Calculated properties

amorphous In-Zn-O with In:Zn = 1:5, nearest metal to an H on metal at an O vacancy holding two H (charge +2) by LAK ΔSCF on r2SCAN geometries (remark: not checked against measurements; a learned potential made the glass; some sites include a lasting rearrangement of the glass) -> scatter (1σ) of the core-level Zn 2p binding-energy shift (over 5 sites where that is Zn) 0.11 eV